Simulation summary

Formula	Space group	System	Theory	Result	measured
ordered Ta0.5Nb0.5WMo	Amm2	uniaxially strained by +2% along [010]	DFT-PBEsol	density of states within about 0.2 eV of the Fermi level 0.494 states/eV per atom; energy relative to the unstrained cell 5.357 meV/atom; uniaxial stress, positive in tension 5.059 GPa	-
hafnium nitride	Fm-3m	fixed TiN cell	DFT-PBEsol	elastic constant C44 143.8 GPa; Poisson's ratio (Hill average) 0.315; longitudinal speed of sound in a polycrystal 7.715 km/s; transverse speed of sound in a polycrystal 4.007 km/s; elastic Debye temperature 634.1 K	unstrained HfN (B1, Fm-3m): Debye temperature 421 K (calorimetric, computed per mole of metal atoms, not per mole of all atoms, low-temperature specific heat); unstrained HfN (cubic, Fm-3m): Poisson's ratio 0.25
AgZn2GaS4	Pmn21	-	DFT-r2SCAN	energy of formation -0.80 eV/atom	-
MoSi3C4	Cm	-1% uniaxial strain along [001]	MACE-MPA-0 (machine-learned potential)	energy relative to the unstrained cell 0.931 meV/atom; uniaxial stress, positive in tension -2.648 GPa	-
intermetallic MgMnCo2Ag2	P2_1/m	uniaxially strained by -2.25% along [001], zero transverse strain	DFT-PBEsol	density of states within about 0.4 eV of the Fermi level 0.944 states/eV per atom; spin polarisation near the Fermi level -13.64 %; largest spin moment on one atom 2.634 μB; energy relative to the unstrained cell 3.270 meV/atom; uniaxial stress, positive in tension -3.676 GPa	-
Zn3SeTe2	Imm2	-	DFT-PBEsol	transverse speed of sound in a polycrystal 2.120 km/s; elastic Debye temperature 237.9 K	-
ordered In0.5Ga0.5P0.5Sb0.5	P3m1	-	PET-OMat-S (machine-learned potential)	volume 28.2 Å³/atom	-
Pt3PdSi4	Pm	-	DFT (LDA)	lowest optical phonon at the zone centre (negative if imaginary) 42.07 cm⁻¹	-